Calculated properties

LDA predicts that perovskite BaTiO3 doped with La and K on the Ba site (1 and 1 per 8 formula units, respectively) (Cm symmetry, lowest in energy of the configurations tested, zero-stress cell, axes a_pc ≤ b_pc ≤ c_pc, single domain at constant strain and 0 K) (remark: the same calculation in r2SCAN+rVV10 missed its lab check; functionals disagree over twofold along one direction; the cell is polar, so this may be a frozen ferroelectric's response) has a lowest principal static permittivity of 86.6, a middle principal static permittivity of 185 and a highest principal static permittivity of 209. rev-vdW-DF2 predicts that Sc_S point defect in suspended monolayer 2H-MoS2 (remark: not checked against measurements) has a formation energy when neutral (from hcp Sc and α-S) of 1.78 eV. r2SCAN gives polar orthorhombic (Pca21) HfO2 with Sr on 3.12% of the cation sites, compensating vacancies on 1.56% of the O sites and uncompensated vacancies on 1.56% of the O sites (stress-free, one quasi-random Hf31SrO62 cell) (remark: not checked against measurements) a lattice constant a of 5.254 Å, a lattice constant b of 5.031 Å and a lattice constant c of 5.076 Å. r2SCAN gives an O atom (bonded to 2 Ga and 2 Zn at 1.88 to 2.11 Å) in amorphous Ga-Zn oxide (Ga:Zn = 1:1) (defect-free, quenched sample 3) (remark: such values missed their lab check; a learned potential made the glass; the sign means little, as η is near 1) a quadrupole coupling C_Q of ¹⁷O of -2.37 MHz and a field-gradient asymmetry η of 0.93. RPBE ΔSCF on r²SCAN+rVV10 geometries gives a C atom (in C5H4; bonded to H and 2 C, and to Ru of the surface; C-C 1.41 to 1.47 Å, C-surface Ru 2.46 Å; one of 2 alike) of the adsorbed product of the step C5H5* → C5H4* + H* (earlier: Cp is adsorbed alone) on clean (0001) surface of ruthenium (coverage = 0.99/nm2) (remark: not checked against measurements; the product may have lower forms) a core-level C 1s binding-energy shift (relative to C bonded to H and 2 C in gaseous CpH, C-C 1.35 to 1.46 Å, after adding the adsorbate-free surface's work function) of -1.31 eV. PBEsol gives Ce-doped polar orthorhombic Hf0.5Zr0.5O2 (Pca2₁) with Ce on 6.25% of cation sites (+3% biaxially strained (001) film, disorder represented by a single Hf15Zr15Ce2O64 SQS, concerted polarization flip along the tetragonal pathway) (remark: not checked against measurements; the tetragonal structure is no minimum here, so the path may pass by others) a switching barrier of 35.9 meV per formula unit, an energy of the reversed state relative to the start, with the dopants left in place of 2.9 meV per formula unit and a spontaneous polarization (half the charge switched along c) of 39.4 μC/cm². PBEsol at r²SCAN's lattice gives a C–Mg defect pair (C_{Si}–Mg_{Si}) in 4H-silicon carbide (4H polytype, charge -2, C1 symmetry, local vibrational mode: the 3rd highest of 4, mostly of atoms other than the defect's C, in a phonon gap) (remark: its lab check passed, but had no case like this) a harmonic wavenumber of 653 cm-1. r²SCAN+rVV10 predicts that the etch step (*O)3Si(OH) + HF(g) + H2O(g) → (*O)2SiF(OH) + *OH + H2O(g) (HF breaking the Si-O back bond, with H2O as the proton's relay) on amorphous SiO2 surface bearing 4.1 OH per square nanometre (initial first coordination shell of one Si: four O neighbors at 1.60, 1.63, 1.64, 1.64 Å, in-plane cell area 1.45 nm²) (remark: this method missed its lab check on barriers; a better way to the gas may need less; a higher saddle may lie on the way; one patch of a glass that a learned potential made; one site of one small amorphous model; the surface is metastable, as it has a lower form) has an overall barrier (largest rise from any state to a later one, desorption included) of 1.46 eV. HSE06 gives a Mg–Mg defect pair (Mg_{Al}–Mg_{Al}) in α-aluminum oxide (charge -1, spin 1/2, about C1 symmetry, nucleus: Mg with 6 O at 1.91 to 2.29 Å, part of the defect, 2.29 Å from the atom with the most spin) (remark: the isotropic part lacks core polarization) a principal ²⁵Mg hyperfine value (smallest in size) of 1.48 MHz, a principal ²⁵Mg hyperfine value (middle in size) of 2.82 MHz and a principal ²⁵Mg hyperfine value (largest in size) of 2.84 MHz. B3LYP-D4/C-PCM with no outer waters predicts that the aqueous species Hg(C2H3N3)2(H2O)3²⁺ (distorted square pyramidal, singlet, ligand bound by 2 ring N, protonated at ring N ×2; ligand, in any protonation state: 1,2,4-triazole) (remark: a structure keeps a stray imaginary mode) has a O-H bond length of the most positive H of 0.971 Å, a zero-point energy of 512.0 kJ/mol and a coordination number of Hg of 5. HSE06 gives a Si–Si defect pair (Si_{Hf}–Si_{Hf}) in monoclinic hafnia (charge +1, spin 1/2, about C1 symmetry, nucleus: Hf with 7 O at 2.03 to 2.27 Å, 3.39 Å from the atom with the most spin) (remark: the isotropic part lacks core polarization) an isotropic ¹⁷⁷Hf hyperfine coupling a of -7.66 MHz and an axial ¹⁷⁷Hf hyperfine coupling b (A∥ = a + 2b) of 0.74 MHz. transition-state theory on r²SCAN+rVV10 with PBEsol's prefactor gives an isolated Sb adatom at the B-type step (triangular microfacet) on Rh(111) (remark: this method missed its lab check on barriers; the slab's magnetism may be an artefact) a rate per path of hopping along the step's foot (25 °C) of 60 s⁻¹, a rate per path of hopping along the step's foot (100 °C) of 7600 s⁻¹, a rate per path of hopping along the step's foot (250 °C) of 1.9e+06 s⁻¹ and a rate per path of hopping along the step's foot (400 °C) of 4e+07 s⁻¹.